crystal, symmetry, system, theory, remark, result
Si2C3, "R3m, no. 160", at 4 GPa, GFN1-xTB (tight binding), doubtful: it relaxed to a cell whose proportions differ from the given one's by over 8%, computed band gap E_g 0.00 eV
AgCu5, "P-3m1, no. 164", -, TM, doubtful: it includes the strain energy of another functional's geometry, formation enthalpy 0.09 eV/atom